AMSET without the carriers' screening of phonons (r2SCAN's bands fitted to HSE06's, with spin-orbit coupling) predicts that orthorhombic ZnSb2 (Pna21) (temperature: 600, bands: hse06, carriers: electrons, doping: 19) has a rate at which polar phonons scatter electrons in the pure crystal at 600 K of 15.1 per ps and a Seebeck coefficient with 10¹⁹ electrons per cm³ at 600 K by AMSET of -388 μV/K.